Simulation summary

Compound, Space group, System, Theory, Interatomic distance of the most elongated Ta-Al neighbor pair at 0% strain in compression [Å], Interatomic distance of the most elongated Ta-Al neighbor pair at 0.8% strain in compression [Å], Interatomic distance of the most elongated Ta-Al neighbor pair at 2% strain in compression [Å], Interatomic distance of the most elongated Ta-Al neighbor pair at 4% strain in compression [Å], Interatomic distance of the most elongated Ta-Al neighbor pair at 6% strain in compression [Å], Interatomic distance of the most elongated Ta-Al neighbor pair at 8% strain in compression [Å]
intermetallic TaAl3, I4/mmm, "D022 structure, in compression along [100], other stresses relaxed", r²SCAN, 2.861, 2.867, 2.876, 2.893, 2.913, 2.937